Calculated properties

## carbon in Fd-3m, No. 227, oxygen on a lattice site (O_C), charge +1, spin 1/2, about C3v symmetry, nucleus: C with 4 C at 1.54 to 1.55 Å, 2.52 Å from the atom with the most spin, mean of 6 alike
r2SCAN on HSE06 geometries results
remark: in a test radical the isotropic part was over 25% off the all-electron value
¹³C isotropic hyperfine parameter a_iso: 11.4 MHz
axial component b of the carbon-13 hyperfine tensor (A∥ = a + 2b): 1.39 MHz

## gas-phase dissociative ionization e⁻ + SiF(OMe) → Si(OMe)⁺ + F + 2 e⁻
B2GP-PLYP-D3(BJ)//ωB97X-D3(BJ) results
remark: not checked against measurements
0 K thermochemical limit for the reaction: 12.61 eV

## model native oxide of Mo: a-MoO3, 4.1 OH nm⁻², (ethylcyclopentadienyl)(pyrrolyl)ruthenium adsorbed, slab cell with a surface area of 1.46 nm²
HSE06-D3(BJ)//r2SCAN+rVV10 results
remark: not checked against measurements; one patch of a glass that a learned potential made
molecular adsorption energy (negative if bound): -1.34 eV

## Nb in Im-3m, Mn on Nb's site
PBEsol results
remark: this method makes the host too soft in shear; this method missed its lab check
dE_f/dε for biaxial strain in the (110) plane, tension positive: 41 meV/%
dE_f/dε (uniaxial stress ∥ [100], tensile ε > 0): 26 meV/%